Simulation summary

When Mn4N (Pm-3m) is measured, the ordered moment is 4 μB (for Mn, corner site, approximate). Within r2SCAN+rVV10, antiperovskite Mn4N (space group Pm-3m) is found to have a density of states within about 0.4 eV of the Fermi level of 0.793 states/eV per atom, a spin polarisation near the Fermi level of -45.74 % and a largest spin moment on one atom of 3.955 μB.